Computed values

Calculations on a surface O atom (bonded to 2 Hf, and to Cu of the adsorbate; 0.7 Å below the adsorbate-free surface's top heavy atom) beside the adsorbed product of the step O-H* + Cu(hfac)(vtms) → O-Cu(vtms)* + Hhfac (vtms = vinyltrimethylsilane) on hydroxylated monoclinic HfO₂ (1̄11) facet with 2.3 terminal OH and 2.3 μ-OH groups per nm² (θ = 0.76 nm⁻²) with r²SCAN on r²SCAN+rVV10 geometries (remark: the product may have lower forms) yield a Q_Bader of O (ground state) of -1.26 e.